Calculated properties

In the lab, unstrained SnS2 (P-3m1) shows a band gap of 2.28 eV (single crystal, 300 K, indirect, XPS and IPES). Calculations on SnS2 in P21/c (-2% biaxial strain in the (100) plane) with r²SCAN+D3(BJ) yield a calculated bandgap of 2.18 eV. With r²SCAN-L, we obtain for SrZnAsH in R-3m, No. 166 (in the CaZnAsH lattice) a calculated bandgap of 0.95 eV. With B3LYP, we obtain for FeSi-type cobalt monosilicide a calculated bandgap of 0.53 eV. Calculations on W3S2Se2Te2 in P3m1, No. 156 ((0001) in-plane biaxial strain of -3%) with HSE12s yield a calculated bandgap of 0.17 eV. With HSE06+D3, we obtain for CS2 in Cmce a calculated bandgap of 4.25 eV. Calculations on YMn2PbSi in I4mm with DFT-LDA (remark: not the ground state) yield a calculated bandgap of 0.00 eV. Calculations on perchlorobenzene in P2_1/c, No. 14 (+1% biaxial strain parallel to (100), zero out-of-plane strain) with HSE06+D3 yield a calculated bandgap of 4.66 eV. With optB88-vdW+U, we obtain for C14H22CuN4 in P-1 (at 0.5 GPa) a calculated bandgap of 1.63 eV. Calculations on tetrafluoroethene in P2_1/c, No. 14 (external pressure of 6 GPa) with BLYP+D3(BJ) yield a calculated bandgap of 4.75 eV. Calculations on sulfuric anhydride in P2_1/c, No. 14 (+1% uniaxial strain parallel to [001]) with DFT-LDA yield a calculated bandgap of 5.70 eV. Calculations on Y6WS12 in R-3, No. 148 ((0001) in-plane biaxial strain of -1.6%) with r²SCAN0 yield a calculated bandgap of 2.06 eV. Calculations on Rh3GaC in Pm-3m, No. 221 with HSE06 hybrid DFT yield a calculated bandgap of 0.00 eV. With HSE06 hybrid DFT, we obtain for BaIn2SnO6 in R-3 (on the lattice of SrIn2SnO6) a calculated bandgap of 4.14 eV. Calculations on LaY2O4I in P4/mmm, No. 123 with GW (G0W0 from r²SCAN) yield a calculated bandgap of 3.21 eV. Calculations on Ca2ScPd4Ge3 in P-4m2, No. 115 with SCAN+rVV10 yield a calculated bandgap of 0.00 eV. With HSE06 hybrid DFT, we obtain for double perovskite LiLa2RuO6 (-1% uniaxial strain parallel to [100]) a calculated bandgap of 2.26 eV.